DFT results

CMgN2 (No. 166) / PBEsol (remark: without LO-TO splitting) / highest Γ-point phonon frequency: 2145 1/cm
CN3Zr4 (No. 166), under 9 GPa / PET-MAD-S 1.6 (machine-learned potential) (remark: without LO-TO splitting) / highest Γ-point phonon frequency: 593 1/cm
Cl3F (No. 36), under 6 GPa / HSE06+D3 (remark: without LO-TO splitting) / highest Γ-point phonon frequency: 616 1/cm
Li3Te4V (No. 215) / PBEsol (remark: without LO-TO splitting) / highest Γ-point phonon frequency: 380 1/cm
AlB2P2As (Imm2), +0.5% biaxial strain in the (100) plane / r2SCAN (remark: without LO-TO splitting) / highest Γ-point phonon frequency: 707 1/cm
PdRu7Si4 (No. 121) / PBEsol (remark: without LO-TO splitting) / highest Γ-point phonon frequency: 398 1/cm
ordered Cs2Te0.5Se0.5 (No. 123) / vdW-DF3-opt2 (remark: without LO-TO splitting) / highest Γ-point phonon frequency: 96 1/cm
Ag2PbBr4 (C2/m), +0.75% biaxial strain in the (010) plane / r2SCAN (remark: doubtful: it relaxed to a cell whose proportions differ from the given one's by over 8%; without LO-TO splitting) / highest Γ-point phonon frequency: 152 1/cm
GeS2 (No. 152), biaxially strained by -1.5% in the (0001) plane / HISS (remark: without LO-TO splitting) / highest Γ-point phonon frequency: 445 1/cm
F6InNaSr (No. 149) / optB88-vdW (remark: without LO-TO splitting) / highest Γ-point phonon frequency: 470 1/cm
CdHg4Se3Te2 (No. 44), biaxially strained by -0.8% in the (001) plane / SOGGA (remark: without LO-TO splitting) / highest Γ-point phonon frequency: 174 1/cm
AuCuRb2Se2 (No. 12), +2% [001] uniaxial strain, lateral dimensions fixed / r2SCAN (remark: without LO-TO splitting) / highest Γ-point phonon frequency: 306 1/cm